Simulation summary

PBEsol+DMFT gives SrCo<sub>2</sub>Ga<sub>2</sub> (I4/mmm, tetragonal) a calculated energy band gap of 0.00 eV.
HSE06 gives D022 niobium trialuminide (-2.4% biaxial strain in the (110) plane, other dimensions held) a calculated energy band gap of 0.00 eV. In the lab, unstrained NbAl3 (phase not stated) shows a band gap of 0 eV (metallic, no gap).
HSE06 predicts that HfIrCoAl (F-43m, cubic) has a calculated energy band gap of 0.00 eV.
HSE06 predicts that Mg<sub>6</sub>SiO<sub>8</sub> (Fm-3m, cubic) has a calculated energy band gap of 6.83 eV.
CAM-B3LYP gives Pb2BiInS5 (Cmc21) a calculated energy band gap of 5.03 eV.
HSE06 gives NiAs-type MgO (P63/mmc) a calculated energy band gap of 6.18 eV. Measurements on MgO (Fm-3m) find a band gap of 7.8 eV (direct).
PBEsol predicts that delta-lithium metaaluminate has a calculated energy band gap of 6.07 eV.
HSE06 predicts that ZrSn<sub>2</sub>GeO<sub>8</sub> (I-4, tetragonal) has a calculated energy band gap of 4.01 eV.
LDA (VWN) gives Mg3Zr2 (R-3m) (+3% biaxial strain in the (0001) plane, other dimensions held) a calculated energy band gap of 0.00 eV.
r²SCAN predicts that SrHfN<sub>2</sub> (P4/nmm, tetragonal) (on the lattice of SrTiN2) (remark: doubtful: two programs disagree under PBEsol) has a calculated energy band gap of 1.70 eV.
WC gives Mg<sub>4</sub>HgSeTe<sub>4</sub> (I-4, tetragonal) a calculated energy band gap of 1.73 eV.
r²SCAN predicts that SrCdBiF (P4/nmm, tetragonal) (+2% uniaxial strain along [110], other dimensions held) has a calculated energy band gap of 0.75 eV.
N12 predicts that PbSnSSe (R3m, rhombohedral) has a calculated energy band gap of 0.24 eV.
HSE06 predicts that tetragonal scheelite lutetium orthoniobate has a calculated energy band gap of 5.36 eV.
MVS gives InGaS<sub>2</sub>Se (Cmc2<sub>1</sub>, orthorhombic) (-0.75% uniaxial strain along [010]) a calculated energy band gap of 2.68 eV.
PBEsol gives GaAl3P3Sb (Amm2) (on the lattice of GaAl3P3As) (remark: doubtful: the gap is so narrow that the bands may be crossed or inverted) a calculated energy band gap of 0.08 eV.
r²SCAN gives Co<sub>2</sub>Ga<sub>2</sub>Ge (P-3m1, trigonal) a calculated energy band gap of 0.00 eV.
DD-RSH-CAM predicts that BaTiP<sub>2</sub>S<sub>8</sub> (P-3, trigonal) (+1.5% biaxial strain in the (0001) plane) has a calculated energy band gap of 1.80 eV.
HSE06+D3 predicts that elemental sulfur (C222<sub>1</sub>, orthorhombic) (+0.75% biaxial strain in the (001) plane) has a calculated energy band gap of 2.94 eV. As measured, unstrained S (Fddd) has a band gap of 2.6 eV (300 K).
AM05 gives K2YBiS4 (P2/m) (+1.5% uniaxial strain along [100]) a calculated energy band gap of 2.17 eV.
HSE06 gives Hf2TiN2 (R3m) (on the lattice of Hf2ZrN2) a calculated energy band gap of 0.00 eV.
rVV10 predicts that Li<sub>2</sub>TeI<sub>4</sub>Br<sub>2</sub> (C2, monoclinic) has a calculated energy band gap of 1.47 eV.
HSE06 gives NbMo<sub>2</sub>Se<sub>2</sub>Te<sub>4</sub> (P3m1, trigonal) a calculated energy band gap of 0.00 eV.
r²SCAN gives NiPd<sub>3</sub>In<sub>2</sub> (P-3m1, trigonal) a calculated energy band gap of 0.00 eV.